low-density amorphous InGaZnO4 (4.75 g/cm³), In atom (bonded to 4 O and 1 H; to 5 O without the defect; 2.23 Å from the defect) at an O vacancy holding one H (charge -1; as H on metal; the missing O was bonded to 2 In and 1 Ga; nearest metals Ga at 1.8 Å, In at 2.2 Å, Zn at 2.7 Å, Ga at 3.0 Å and In at 3.2 Å) by LAK on r2SCAN geometries (remark: such values missed their lab check, which had only other elements; a learned potential made the glass; it may ionize in a larger cell; metals trap two of the electrons, and in HSE06 such forms are almost never as stable as charge +1) => ¹¹⁵In C_Q 243 MHz
Sc-substituted polar orthorhombic Hf0.5Zr0.5O2 with Sc on 6.25% of cation sites and 1.56% of the O sites vacant to compensate it, (111) film, +2% biaxial strain, Hf15Zr15Sc2O63 SQS cell, homogeneous polarization switching with polar and spacer layers interchanged by DFT-r2SCAN (remark: not checked against measurements) => energy barrier for polarization reversal 31.3 meV per formula unit, energy of the switched state relative to the initial state, with the dopant sites unchanged 3.2 meV per formula unit, half the switched polarization along c 42.2 μC/cm²